| crystal | symmetry | case | method | remark | result |
|---|---|---|---|---|---|
| Ga₂AlN₂P | Imm2 | - | HSE06 | - | cell volume per atom 13.7 Å³/atom |
| MgGdPtGe₂ | I4̄m2 | - | HSE06 | - | cell volume per atom 18.8 Å³/atom |
| Ag2SiTe3 | P21/c | - | SevenNet-0 (machine-learned potential) | without LO-TO splitting | highest phonon wavenumber at q = 0 (without LO–TO splitting) 330 cm-1 |
| Cd4Zn2STe5 | P3m1 | - | LDA | doubtful: the gap is so narrow that the bands may be crossed or inverted | calculated VBM–CBM gap 0.14 eV |
| CsSr₂Nb₃O₁₀ | P4/mmm | - | PBEsol | - | softest optical mode frequency at q = 0 (negative if unstable) -70.03 cm-1; average electronic part of the relative permittivity 4.699; n_avg (long-wavelength limit, mean over directions) 2.168; refractive index difference n_e − n_o -0.165 |
| Zn₂Sn₂AsSb₃ | C2 | - | SevenNet-l3i5 (machine-learned potential) | - | G_H 13.15 GPa; Young's modulus (Voigt–Reuss–Hill average) 35.86 GPa; Voigt-Reuss-Hill Poisson ratio ν_VRH 0.363; polycrystalline longitudinal elastic wave velocity v_l 3.365 km s⁻¹; v_t (polycrystal) 1.559 km s⁻¹; Debye temperature from elastic constants 166.4 K |
| Fr2MgH4 | I4/mmm | - | r2SCAN | - | static dielectric constant ε_0 11.4 |
| Pb₄Hg₂S₃Se₃ | C2/m | - | MACE-MPA-0 (machine-learned potential) | - | cell volume per atom 26.7 Å³/atom |
| Hf₂CTe | R3̄m | - | WC | - | density of electronic states g(E) within roughly 0.2 eV on either side of the Fermi level 0.335 states/eV per atom; mean Fermi velocity ⟨v_F⟩ 3.758 10⁵ m/s |
| antiperovskite Gd₃AlC | - | (001) biaxial strain, ε_∥ = -3.6%, ε_⊥ = 0 | HSE06 | - | magnetization M 4.24 μ_B/atom |
| VNiPt₂ | P4/mmm | - | PET-OMat-S (machine-learned potential) | - | G_H 101.0 GPa; Young's modulus (Voigt–Reuss–Hill average) 263.3 GPa; C11 324.4 GPa; C12 194.8 GPa; C13 166.3 GPa; C33 311.3 GPa |
| Ba₂CaCl₆ | P6̄2m | - | PBEsol | - | softest optical mode frequency at q = 0 (negative if unstable) 65.81 cm-1; average electronic part of the relative permittivity 3.528; n_avg (long-wavelength limit, mean over directions) 1.878; refractive index difference n_e − n_o -0.034 |
| Ba₄CuAg₇ | Fmm2 | - | optB88-vdW | - | density of electronic states g(E) within roughly 0.4 eV on either side of the Fermi level 0.431 states/eV per atom |
| Al6P3AsSb2 | P3m1 | - | r2SCAN | - | hole effective mass (harmonic mean over directions) 0.303 m_0 |
| AgTi₅ | P6̄m2 | - | PBEsol | - | softest optical mode frequency at q = 0 (negative if unstable) 52.47 cm-1 |
| ClF | P2₁/c | under an applied pressure of 1.5 GPa | r2SCAN+D3(BJ) | without LO-TO splitting | highest phonon wavenumber at q = 0 (without LO–TO splitting) 688 cm-1 |
| CrIr₂ | C2/m | - | r2SCAN | - | density of electronic states g(E) within roughly 0.4 eV on either side of the Fermi level 0.904 states/eV per atom; G_H 169.4 GPa; Young's modulus (Voigt–Reuss–Hill average) 421.1 GPa; frequency of the highest optical mode at Γ in the computed cell 250.7 cm-1; maximum local spin moment 2.368 μ_B; Voigt-Reuss-Hill Poisson ratio ν_VRH 0.243 |
| LaAlTe₂ | Pm | - | r2SCAN+SOC | - | E_f -1.22 eV/atom |
| PtZn₂Au | P4/mmm | - | r2SCAN+rVV10+SOC | doubtful: it includes the strain energy of another functional's geometry | formation energy referenced to the P4/mmm phases of PtAu₃ and PtZn₃ -236.4 meV atom⁻¹ |
| SrCaMn₄Ge₄ | Cmmm | - | r2SCAN | - | calculated VBM–CBM gap 0.00 eV |
| Cd₂Mg₄S₅Se | R3m | - | HSE06 | - | calculated E_g (direct) 2.950 eV |
| NbAl | Fd3̄m | in the unit cell of WAl | r2SCAN | doubtful | mean Fermi velocity ⟨v_F⟩ 4.533 10⁵ m/s |
| MgTiIrZn | F4̄3m | - | PBEsol | - | E_f -0.43 eV/atom |
| Hf₅TiS₆ | P6̄2m | (0001)-plane biaxial strain: +1% | LDA | - | cell volume per atom 16.2 Å³/atom |